Computed values

Compound, Symmetry, Case, Method, Remark, Result
amorphous Al2SiO5 with one added K atom, -, "+1 charge state, average over supercells", PBEsol on r²SCAN geometries, not checked against measurements; a learned potential made the glass; a lower path may be missing, activation barrier for moving 10 Å from the ground-state site 2.46 eV
amorphous In-Ga-Zn oxide (In:Ga:Zn = 2:1:2), -, "O atom (neighbours Ga at 1.82 Å (which has 4 O), Zn at 1.88 Å (4 O), In at 2.13 Å (6 O)), defect-free, quenched sample 2", r²SCAN, not checked against measurements; a learned potential made the glass, "O 1s binding energy shift in the initial-state approximation, relative to the O mean in the pristine film 0.09 eV"
H3O⁺-mediated Si–C bond hydrolysis in SiF3–CH3 (low-k SiCOH cluster model) in aqueous solution, -, "4 additional explicit H₂O, etchant at 1 mol L⁻¹, associative reaction path", ωB97M-V/SMD//B3LYP-D4, "this method missed its lab check; probably too high, as the hydronium must stay beside the bond", "G_rel of the reactant complex (RC) at 25 °C, with the infinitely separated reactants set to zero 30.8 kJ/mol; Gibbs free energy of the first transition state (Si-O bond formation and H transfer) relative to the separated reactants at 25 °C 77.6 kJ/mol; relative Gibbs energy of the intermediate adduct (25 °C, separated reactants taken as zero) 68.0 kJ/mol; Gibbs energy of the second transition state relative to the separated reactants (Si-O forms, Si-C breaks and H transfer, 25 °C) 170.6 kJ/mol; ΔG of the product complex vs. separated reactants (25 °C) -38.6 kJ/mol"
the aqueous cleavage of the Si-N bond of Si(OSiH3)(NH2)2-NHSiH3 (a cluster model of silicon oxynitride) by water (helped by H3PO4), -, "3 further explicit waters, etchant at 1 mol/L, associative path", r²SCAN-D4/SMD//B3LYP-D4, "this method missed its lab check; no saddle was found, so a constrained structure stands in for it", "first transition-state free energy referenced to the reactants at infinite separation (silicon–oxygen bond formation, 25 °C) 23.0 kJ/mol"
CH3C(O)CHC(CH2)O* + O* -> CH2C(O)CHC(CH2)O* + OH* on Pt (111), -, -, RPBE//rev-vdW-DF2, "the barrier may be too low, as DFT didn't follow the whole path", "ETS − EIS, with the reactants adsorbed separately as the initial state 1.20 eV"
"loss of one I atom from adsorbed SiFI3 to the surface, forming SiFI2* and I*, on Si-terminated NiSi2(111)", -, -, optB88-vdW//rev-vdW-DF2, not checked against measurements, "reaction energy relative to isolated adsorbed species, without coadsorbate interactions -1.15 eV"
decomposition of adsorbed Ti(NH2)Br3 to adsorbed TiBr3 and adsorbed NH2 on N/Ti-terminated TiN(100), -, -, rev-vdW-DF2, this method missed its lab check, activation barrier relative to the adsorbed reactant 1.74 eV
a-InGaZnO (In:Ga:Zn = 3:1:2), -, "Zn atom (bonded to 4 O; 2.98 Å from the defect) at an O vacancy holding one H (charge +1; as H on metal; the missing O was bonded to 1 In, 1 Ga and 2 Zn; nearest metals Ga at 1.7 Å, In at 2.2 Å, Zn at 2.9 Å, Zn at 3.0 Å and Zn at 3.0 Å)", LAK on r²SCAN geometries, such values missed their lab check; a learned potential made the glass; includes a lasting rearrangement of the glass, QCC C_Q for Zn-67 -19.0 MHz
"Ir(111), with a quarter layer of O in fcc hollows (2×2)", -, "I atom (bonded to 3 Ir of the surface) of reacted SiH2I2 (split into HISi (on Ir and O), OH (with O from the slab, with no bond to the surface) and I (on Ir)), coverage 0.98 per nm²", RPBE ΔSCF on r²SCAN+rVV10 geometries, not checked against measurements; other products may be lower, I 3d5/2 core-level shift (CLS) from I bound to Si in gas-phase SiH2I2 after conversion to the vacuum scale by adding the adsorbate-free surface's work function -1.66 eV
silicon atom replacing sulfur in a free-standing 2H-MoS2 monolayer, -, -, r²SCAN+rVV10, such values missed their lab check, E(+1/+2) - E_VBM -0.65 eV; E_CBM - E(+1/+2) 2.42 eV; ε(+2/+1) vs. vacuum -6.81 eV; E(0/+1) - E_VBM -0.34 eV; E_CBM - E(0/+1) 2.11 eV; ε(+1/0) vs. vacuum -6.50 eV
AlN (aluminum nitride), #186, "ordered Si-for-N substitution (1 per 8 N sites), wurtzite phase, neutral Al8N7Si cell with P3m1 symmetry, under uniaxial tensile stress in the [0001] direction", HSE06 on r²SCAN geometries, on a coarse k-mesh that may miss the band edges, "Eg at the highest stress reached in r2SCAN (highest filled to lowest empty state, 0 if the impurity supplies carriers) 0.00 eV"
short-circuited SrVO3/KNbO3/SrVO3 (001) capacitor with a tetragonal P4mm film and SrO-terminated electrodes, -, "NbO2-terminated film of 17 cation planes, cubic perovskite SrVO3 electrodes coherently strained to the film, sharp interfaces, monodomain", LDA on r²SCAN+rVV10 geometries, "not checked against measurements; sensitive to the k-mesh; carriers spilled into the film in r2SCAN+rVV10, so barriers and fields reflect a pinned band edge, not the interface", out-of-plane electric field Ez inside the film (negative if antiparallel to P) -0.4 MV/cm